Relaxed structures from a DFT study of N on O's site next to Sr on Hf's site in HfO2 (Pca21); at a 3-fold site of O

They can include metastable forms, forms that only their symmetry keeps from distorting, and reference structures, such as a clean host or a free molecule. Many lattices were held, and may come from another functional. Learned potentials proposed many of the starting structures, and made any amorphous part.

A supercell with the defect (31 Hf, 1 N, 63 O and 1 Sr atoms, charge -1), relaxed in r2SCAN:
96
Lattice="10.4922 0 0 0 5.0301 10.1176 5.2461 -10.0602 0" pbc="T T T"
Hf 8.03 -6.202 0.017
Hf 13.28 -6.2 0.009
Hf 10.649 -3.857 0.01
Hf 2.788 -1.153 0.005
O 6.622 -5.222 1.222
O 4.018 -4.81 1.245
O 6.672 -0.176 1.196
O 11.88 -5.238 1.267
O 9.273 -4.858 1.272
O 1.391 -0.203 1.29
O 9.277 0.203 1.262
O 4.008 0.251 1.272
O 11.192 -7.9 1.794
O 13.82 -7.184 1.806
O 5.933 -2.9 1.832
O 11.182 -2.873 1.834
O 3.343 -2.158 1.808
O 8.595 -2.176 1.769
O 5.935 -7.92 1.877
O 8.544 -7.184 1.852
Hf 5.146 -1.143 2.367
Hf 7.704 -3.886 2.538
Hf 12.934 -3.875 2.484
Hf 10.319 -1.164 2.518
Hf 2.388 1.2 2.535
Hf 7.713 1.184 2.512
Hf 5.069 -6.161 2.553
Hf 10.311 -6.233 2.552
O 6.578 -5.336 3.717
O 3.72 -4.956 3.693
O 6.53 -0.127 3.697
O 11.664 -5.232 3.791
O 9.109 -4.835 3.807
O 1.216 -0.201 3.818
O 9.118 0.221 3.783
O 3.919 0.01 3.868
O 7.298 -2.756 4.208
O 9.755 -7.27 4.337
O 15.048 -7.179 4.37
O 12.493 -2.947 4.362
O 9.873 -2.125 4.355
N 4.455 -1.363 4.353
O 1.959 2.093 4.395
O 7.156 2.16 4.354
Hf 10.636 -3.882 5.043
Sr 5.246 -3.604 5.031
Hf 8.067 -1.149 5.028
Hf 7.988 -6.169 5.064
Hf 13.255 -6.202 5.061
Hf 5.427 1.107 5.079
Hf 10.64 1.2 5.077
Hf 2.565 -1.231 5.206
O 11.809 -5.25 6.308
O 9.253 -4.821 6.314
O 6.636 -0.211 6.299
O 9.253 0.208 6.332
O 6.652 -5.236 6.374
O 14.353 -4.912 6.39
O 11.804 -0.137 6.401
O 3.917 0.284 6.365
O 11.244 -2.806 6.814
O 3.343 -2.2 6.886
O 8.586 -2.171 6.858
O 5.921 2.134 6.895
O 0.689 2.2 6.881
O 8.561 2.821 6.88
O 3.297 2.913 6.936
O 5.986 -2.807 7.195
Hf 10.295 -6.206 7.579
Hf 15.56 -6.151 7.554
Hf 7.669 -3.859 7.604
Hf 12.921 -3.916 7.575
Hf 10.286 -1.161 7.599
Hf 5.037 -1.124 7.601
Hf 2.428 1.217 7.612
Hf 7.69 1.165 7.585
O 11.721 -5.225 8.822
O 6.468 -0.203 8.839
O 6.465 -5.234 8.885
O 9.107 -4.828 8.855
O 14.352 -4.803 8.875
O 11.698 -0.182 8.875
O 3.831 0.217 8.87
O 9.079 0.2 8.862
O 12.41 -2.859 9.39
O 9.792 -2.154 9.402
O 7.168 2.16 9.411
O 4.563 2.897 9.447
O 9.808 2.87 9.386
O 7.226 -2.919 9.546
O 4.554 -2.113 9.464
O 1.928 2.164 9.46
Hf 5.416 -3.835 10.108
Hf 10.671 -3.843 10.086
Hf 5.412 1.158 10.099
Hf 8.083 3.844 10.096

A supercell with the defect (31 Hf, 1 N, 63 O and 1 Sr atoms, charge -1), relaxed in HSE06:
96
Lattice="10.4922 0 0 0 5.0301 10.1176 5.2461 -10.0602 0" pbc="T T T"
Hf 5.414 -8.864 0.001
Hf 8.031 -6.205 0.024
Hf 13.28 -6.207 0.017
Hf 10.65 -3.855 0.016
Hf 2.788 -1.159 0.012
O 6.635 -5.212 1.223
O 6.682 -0.168 1.201
O 11.894 -5.226 1.269
O 9.286 -4.869 1.276
O 4.032 -4.823 1.252
O 1.403 -0.194 1.296
O 4.02 0.238 1.276
O 9.288 0.191 1.27
O 11.201 -7.888 1.782
O 8.552 -7.195 1.84
O 13.829 -7.196 1.796
O 5.945 -2.888 1.814
O 11.194 -2.861 1.821
O 3.355 -2.173 1.79
O 8.608 -2.188 1.758
O 5.944 -7.912 1.871
Hf 5.15 -1.145 2.372
Hf 7.704 -3.883 2.544
Hf 12.936 -3.873 2.489
Hf 10.322 -1.168 2.527
Hf 2.384 1.205 2.541
Hf 7.711 1.186 2.523
Hf 5.069 -6.165 2.563
Hf 10.31 -6.237 2.559
O 6.573 -5.328 3.719
O 3.713 -4.961 3.698
O 6.512 -0.112 3.701
O 11.654 -5.224 3.792
O 9.099 -4.842 3.812
O 1.207 -0.194 3.825
O 9.106 0.209 3.789
O 3.918 0 3.883
O 7.282 -2.738 4.19
O 12.393 -7.886 4.341
O 9.746 -7.277 4.324
O 12.48 -2.94 4.349
O 9.862 -2.138 4.343
N 4.429 -1.364 4.333
O 15.04 -7.189 4.36
O 1.947 2.103 4.385
Hf 10.634 -3.882 5.049
Sr 5.244 -3.603 5.04
Hf 8.067 -1.156 5.035
Hf 7.984 -6.169 5.071
Hf 13.256 -6.204 5.069
Hf 5.425 1.116 5.087
Hf 10.639 1.202 5.086
Hf 2.564 -1.243 5.218
O 11.817 -5.24 6.311
O 9.26 -4.83 6.318
O 6.645 -0.197 6.299
O 9.263 0.197 6.336
O 6.662 -5.231 6.384
O 14.358 -4.922 6.4
O 11.814 -0.128 6.405
O 3.931 0.272 6.376
O 11.259 -2.791 6.797
O 8.598 -2.182 6.845
O 3.353 -2.215 6.875
O 5.93 2.148 6.883
O 0.697 2.209 6.871
O 8.57 2.808 6.865
O 3.306 2.901 6.921
O 6.002 -2.79 7.179
Hf 10.292 -6.209 7.584
Hf 15.561 -6.157 7.562
Hf 7.666 -3.853 7.612
Hf 12.922 -3.917 7.582
Hf 10.289 -1.163 7.604
Hf 5.038 -1.13 7.61
Hf 2.433 1.218 7.617
Hf 7.69 1.169 7.59
O 11.707 -5.212 8.823
O 6.454 -0.19 8.841
O 6.451 -5.222 8.891
O 9.093 -4.84 8.861
O 14.341 -4.815 8.883
O 11.686 -0.173 8.878
O 3.817 0.205 8.879
O 9.067 0.188 8.864
O 12.401 -2.85 9.379
O 9.783 -2.167 9.389
O 1.918 2.176 9.445
O 7.161 2.171 9.398
O 4.553 2.884 9.43
O 9.798 2.858 9.375
O 7.214 -2.908 9.538
O 4.545 -2.127 9.452
Hf 10.67 -3.84 10.092
Hf 5.411 1.161 10.106
Hf 8.083 3.837 10.106

A supercell with the defect (31 Hf, 1 N, 63 O and 1 Sr atoms, charge -1), relaxed in PBEsol:
96
Lattice="10.4922 0 0 0 5.0301 10.1176 5.2461 -10.0602 0" pbc="T T T"
Hf 8.032 -6.201 0.014
Hf 13.281 -6.2 0.006
Hf 10.65 -3.858 0.009
Hf 2.791 -1.152 0.006
O 6.62 -5.224 1.226
O 4.017 -4.807 1.249
O 6.672 -0.177 1.201
O 11.878 -5.241 1.271
O 9.273 -4.858 1.277
O 1.389 -0.206 1.294
O 9.276 0.204 1.266
O 4.006 0.252 1.279
O 11.193 -7.902 1.792
O 8.544 -7.182 1.848
O 13.821 -7.181 1.803
O 5.935 -2.902 1.823
O 11.182 -2.875 1.833
O 3.345 -2.156 1.811
O 8.596 -2.176 1.765
O 5.935 -7.92 1.872
Hf 5.146 -1.146 2.368
Hf 7.701 -3.888 2.534
Hf 12.934 -3.876 2.481
Hf 10.317 -1.164 2.517
Hf 2.382 1.201 2.533
Hf 7.712 1.184 2.51
Hf 5.067 -6.157 2.551
Hf 10.309 -6.235 2.551
O 6.576 -5.333 3.722
O 3.722 -4.952 3.699
O 6.529 -0.129 3.7
O 11.666 -5.235 3.795
O 9.109 -4.835 3.812
O 1.213 -0.201 3.823
O 9.117 0.221 3.787
O 3.918 -0.003 3.879
O 7.291 -2.754 4.199
O 9.752 -7.272 4.333
O 15.045 -7.178 4.365
O 12.491 -2.95 4.356
O 9.869 -2.125 4.352
N 4.458 -1.354 4.365
O 1.958 2.093 4.39
O 7.154 2.158 4.352
Hf 10.637 -3.882 5.04
Sr 5.248 -3.599 5.034
Hf 8.067 -1.15 5.025
Hf 7.99 -6.168 5.062
Hf 13.256 -6.201 5.058
Hf 5.428 1.102 5.078
Hf 10.64 1.199 5.074
Hf 2.56 -1.239 5.212
O 11.809 -5.249 6.312
O 9.254 -4.82 6.319
O 6.639 -0.21 6.306
O 9.253 0.21 6.336
O 6.652 -5.233 6.377
O 14.354 -4.907 6.391
O 11.803 -0.134 6.407
O 3.914 0.288 6.369
O 11.251 -2.801 6.804
O 3.343 -2.2 6.889
O 8.588 -2.171 6.853
O 5.921 2.133 6.893
O 0.69 2.203 6.876
O 8.564 2.824 6.875
O 3.296 2.916 6.934
O 5.989 -2.804 7.192
Hf 10.293 -6.207 7.578
Hf 15.559 -6.149 7.552
Hf 7.669 -3.859 7.604
Hf 12.918 -3.918 7.574
Hf 10.284 -1.16 7.597
Hf 5.035 -1.12 7.596
Hf 2.426 1.219 7.612
Hf 7.691 1.165 7.582
O 11.721 -5.227 8.827
O 6.47 -0.206 8.843
O 6.466 -5.236 8.889
O 9.108 -4.827 8.861
O 14.353 -4.802 8.878
O 11.699 -0.184 8.879
O 3.832 0.219 8.874
O 9.08 0.201 8.866
O 12.409 -2.861 9.388
O 9.79 -2.154 9.398
O 7.168 2.159 9.407
O 4.561 2.897 9.444
O 9.808 2.87 9.381
O 7.226 -2.922 9.544
O 4.554 -2.112 9.459
O 1.927 2.163 9.462
Hf 5.416 -3.835 10.105
Hf 10.672 -3.845 10.087
Hf 5.414 1.157 10.094
Hf 8.084 3.843 10.094

A supercell with the defect (31 Hf, 1 N, 63 O and 1 Sr atoms, charge -1), relaxed in RPBE:
96
Lattice="10.4922 0 0 0 5.0301 10.1176 5.2461 -10.0602 0" pbc="T T T"
Hf 8.03 -6.198 0.006
Hf 10.649 -3.859 0.003
O 6.606 -5.237 1.219
O 4 -4.792 1.235
O 6.659 -0.191 1.188
O 9.262 0.22 1.248
O 11.862 -5.255 1.262
O 9.257 -4.842 1.266
O 1.373 -0.217 1.276
O 3.989 0.267 1.268
O 11.175 -7.922 1.815
O 13.803 -7.163 1.825
O 8.573 -2.154 1.788
O 3.322 -2.137 1.834
O 5.917 -7.935 1.887
O 8.528 -7.165 1.869
O 5.911 -2.926 1.865
O 11.161 -2.893 1.858
Hf 5.14 -1.147 2.359
Hf 5.069 -6.154 2.541
Hf 10.309 -6.231 2.542
Hf 7.702 -3.887 2.533
Hf 12.934 -3.877 2.477
Hf 10.314 -1.16 2.506
Hf 2.383 1.197 2.521
Hf 7.714 1.182 2.499
O 6.584 -5.344 3.714
O 3.738 -4.938 3.689
O 6.552 -0.153 3.691
O 11.681 -5.247 3.786
O 9.123 -4.826 3.799
O 1.231 -0.212 3.804
O 9.135 0.237 3.772
O 3.933 0.011 3.857
O 7.319 -2.79 4.243
O 9.77 -7.256 4.356
O 15.064 -7.159 4.388
O 12.516 -2.967 4.387
O 9.893 -2.103 4.377
N 4.483 -1.353 4.374
O 1.979 2.074 4.409
O 7.174 2.138 4.376
Hf 13.259 -6.196 5.049
Hf 10.639 -3.881 5.035
Sr 5.246 -3.591 5.012
Hf 8.067 -1.146 5.015
Hf 7.991 -6.168 5.054
Hf 5.432 1.101 5.07
Hf 10.641 1.198 5.063
Hf 2.569 -1.224 5.19
O 11.799 -5.266 6.301
O 9.241 -4.807 6.306
O 6.625 -0.23 6.299
O 9.238 0.226 6.324
O 3.899 0.303 6.349
O 6.635 -5.238 6.351
O 14.351 -4.887 6.368
O 11.788 -0.151 6.392
O 11.218 -2.832 6.841
O 3.32 -2.173 6.908
O 8.563 -2.151 6.878
O 5.902 2.112 6.918
O 0.673 2.187 6.895
O 8.544 2.85 6.904
O 3.279 2.935 6.963
O 5.953 -2.837 7.213
Hf 15.56 -6.141 7.536
Hf 10.296 -6.204 7.572
Hf 7.667 -3.864 7.589
Hf 12.919 -3.914 7.563
Hf 10.281 -1.161 7.592
Hf 5.037 -1.119 7.586
Hf 2.422 1.217 7.604
Hf 7.692 1.165 7.577
O 11.739 -5.243 8.817
O 9.123 -4.811 8.846
O 6.485 -0.221 8.834
O 6.482 -5.252 8.871
O 14.368 -4.787 8.859
O 11.714 -0.197 8.867
O 3.849 0.235 8.857
O 9.094 0.217 8.856
O 12.426 -2.878 9.41
O 9.808 -2.133 9.425
O 7.184 2.14 9.434
O 9.827 2.889 9.402
O 4.57 -2.09 9.484
O 1.946 2.144 9.485
O 4.584 2.921 9.477
O 7.245 -2.938 9.558
Hf 5.418 -3.834 10.09
Hf 10.671 -3.847 10.079
Hf 13.28 -1.165 10.115
Hf 5.415 1.155 10.089
Hf 8.084 3.849 10.081
Hf 2.79 3.881 10.114
